Computed values

According to r2SCAN shifted to the HSE06 gap, GdDyCu2O2S2 (P4mm) (remark: 4f levels left out) has a calculated absorption threshold measured from the band-gap energy of 0.05 eV, a direct absorption onset at α = 10 μm⁻¹ of 3.44 eV, an α at 589 nm (direct transitions only) of 0.00 per μm and a limiting efficiency of a 0.5-micrometre-thick solar cell based on the direct absorption spectrum of 7.1 %. According to r2SCAN shifted to the HSE06 gap + spin-orbit coupling, Te2Se (Pnnm) has a calculated absorption threshold measured from the band-gap energy of 0.51 eV, a direct absorption onset at α = 10 μm⁻¹ of 1.22 eV, an α at 589 nm (direct transitions only) of 66 per μm and a limiting efficiency of a 0.5-micrometre-thick solar cell based on the direct absorption spectrum of 7.2 %. According to r2SCAN shifted to the HSE06 gap, AgMgPdF6 (C2/c) has a calculated absorption threshold measured from the band-gap energy of 0.03 eV, a direct absorption onset at α = 10 μm⁻¹ of 1.93 eV, an α at 589 nm (direct transitions only) of 22 per μm and a limiting efficiency of a 0.5-micrometre-thick solar cell based on the direct absorption spectrum of 27.3 %. At the r2SCAN+U+rVV10 shifted to the HSE06 gap level, K₂WBr₄F₂ (C2/m) shows a calculated absorption threshold measured from the band-gap energy of 1.38 eV, a direct absorption onset at α = 10 μm⁻¹ of 3.52 eV, an α at 589 nm (direct transitions only) of 0.00 per μm and a limiting efficiency of a 0.5-micrometre-thick solar cell based on the direct absorption spectrum of 4.4 %.